When the CHCHNH₂ adsorbate on the Co/Si-terminated CoSi₂(110) facet is calculated with rev-vdW-DF2, the N–H bond distance in the adsorbate is 1.03 Å.